DFT results

Calculations on Ba₄Tl₃InSb₄ [Cm, monoclinic] with PBEsol yield an average bond length from Tl to its 3 closest atoms of 3.085 Å and an average bond length from In to its 3 closest atoms of 3.029 Å.